Simulation summary

Calculations on Co2NiGa (F-43m) with DFT (PBEsol) (remark: doubtful: the cell is unstable against strain in DFT) yield an elastic constant C<sub>11</sub> of 162.2 GPa, an elastic constant C<sub>12</sub> of 226.4 GPa and an elastic constant C<sub>44</sub> of 123.7 GPa. Calculations on Co<sub>3</sub>Si (Pm-3m) with DFT-LDA (remark: without LO-TO splitting) yield a maximum zone-center phonon frequency (no LO-TO splitting) of 358 cm^-1. Calculations on NbW (Cmmm) (at 7.5 GPa) with r2SCAN meta-GGA yield a maximum distance from Nb to its first-shell neighbors of 2.768 Å and a ΔV/V of -2.864 %. Calculations on Pb<sub>4</sub>SnTe<sub>5</sub> (R-3m) with HSEsol yield a calculated bandgap energy of 0.9 eV. Experiment gives Pb0.8Sn0.2Te (alloy, Fm-3m) a band gap of 0.21 eV (300 K, p-type, near-surface region, from extrapolation of capacitance curve, electrolyte capacitance-voltage). Calculations on CoO<sub>8</sub>S<sub>2</sub>Sr (C2/m) (on the lattice of BaCoS2O8) with HISS (remark: without LO-TO splitting) yield a maximum zone-center phonon frequency (no LO-TO splitting) of 1283 cm^-1. Calculations on Sn4GeTe5 (R-3m) with DFT (PBEsol) yield a G<sub>H</sub> of 33.31 GPa, a Young's modulus (Voigt–Reuss–Hill average) of 81.42 GPa, an elastic constant C<sub>11</sub> of 90.73 GPa, an elastic constant C<sub>12</sub> of 19.19 GPa, an elastic constant C<sub>13</sub> of 36.17 GPa and an elastic constant C<sub>33</sub> of 75.01 GPa. Calculations on ordered In<sub>0.75</sub>Al<sub>0.25</sub>Sb<sub>0.75</sub>As<sub>0.25</sub> (Pmm2) with r2SCAN+SOC yield a ΔH<sub>mix</sub> relative to In<sub>3</sub>AlAs<sub>4</sub> (Pmm2) and In<sub>3</sub>AlSb<sub>4</sub> (Pmm2) of 17.18 meV/atom. With MVS, we obtain for chalcopyrite CuGaTe<sub>2</sub> (I-42d) a calculated lowest direct band-gap energy E<sub>dir</sub> of 1.677 eV. In the lab, it shows a band gap of 1.23 eV (chalcopyrite). With DFT (PBEsol), we obtain for K<sub>2</sub>PdS<sub>2</sub> (Immm) a static dielectric constant κ of 10. With DFT (PBEsol), we obtain for InGa2AlP4 (Pm) a formation energy from the elements of -0.4 eV per atom. With DFT (PBEsol), we obtain for N<sub>8</sub>Sn<sub>5</sub>Zr (R-3m) an elastic Debye temperature θ<sub>D</sub> of 502.9 K. Calculations on ordered MgPb<sub>2</sub>Te<sub>0.5</sub>S<sub>0.5</sub>Se<sub>2</sub> (C2/m) with r2SCAN meta-GGA yield a formation energy from the elements of -0.8 eV per atom.